First-principles data

Hf3TiC4 in Pmmm / PBEsol / calculated bandgap: 0.00 eV
aluminum iodide, freestanding sheet, biaxially strained in plane by +3% / HSE06 / calculated bandgap: 3.49 eV
BaAgBi in P63/mmc, at 1 GPa / r2SCAN+rVV10 / calculated bandgap: 0.00 eV
SnO, sheet, +1% uniaxial strain in its plane, at right angles to a shortest lattice vector / WC / calculated bandgap: 2.44 eV